Formula, Space group, System, Method, Remark, K0 [GPa], expt.
La3AlB (lanthanum aluminum boride), Pm-3m, lattice fixed to that of La3AlC, PBE, -, 54, -
vacancy-ordered double perovskite cesium hexachloroplumbate(IV), Fm-3m, -, LDA, -, 20, -
SiMo, Pm-3m, -, PET-OMat-S (machine-learned potential), -, 194, -
Sn2CSi5, Cm, -, MACE-MPA-0 (machine-learned potential), -, 66, -
Li2InAl intermetallic, Fm-3m, lattice fixed to that of Li2AgAl, PBE, -, 62, -
Zr2V3Ni intermetallic, R-3m, -, MACE-MPA-0 (machine-learned potential), -, 125, -
Ta3Te4, P63/m, -, MACE-MPA-0 (machine-learned potential), -, 58, -
Fe4Co3Pd intermetallic, Im-3m, -, PET-OMat-S (machine-learned potential), -, 170, -
MnCoC2O6, R-3, -, PET-OMat-S (machine-learned potential), -, 104, -
In2AlP2As, P3m1, -, PBE+D4, -, 67, -
GaBP2, P3m1, -, PET-OMAD-S (machine-learned potential), -, 109, -
cubic diamond (carbon), -, -, PBEsol, -, 451, "bulk modulus = 442 GPa (cubic, 298 K)"
AuAgSb3, C2, -, MACE-MPA-0 (machine-learned potential), -, 60, -
iron, Fm-3m, -, PBE, doubtful, 287, "Fe (phase not stated): bulk modulus = 168 GPa (single crystal, 77 K, from single-crystal elastic constants)"
InGaTe2 (indium gallium telluride), P-6m2, -, PBE+D3(BJ), -, 25, -
CoAgAl2 intermetallic, P4/mmm, -, PET-OMat-S (machine-learned potential), -, 100, -
LaYAl2O6 (lanthanum yttrium aluminum oxide), P-3m1, -, MACE-MPA-0 (machine-learned potential), -, 148, -
Ga7As6Sb, I-4m2, -, PET-OMat-S (machine-learned potential), -, 57, -
FeRu intermetallic, Fd-3m, -, PET-OMat-S (machine-learned potential), not the ground state, 141, -
TaTi3Si4, Pm, -, PET-OMAD-S (machine-learned potential), -, 157, -
TaNbB2 (tantalum niobium boride), R-3m, -, MACE-MPA-0 (machine-learned potential), -, 288, -
Al, Fm-3m, -, LAK, -, 96, "bulk modulus = 72.2 GPa (fcc, 298 K)"
Pd4GeSi, C2/m, -, MACE-MPA-0 (machine-learned potential), -, 140, -
Pd2HgNiO4 (palladium mercury nickel oxide), C2/m, -, MACE-MPA-0 (machine-learned potential), -, 81, -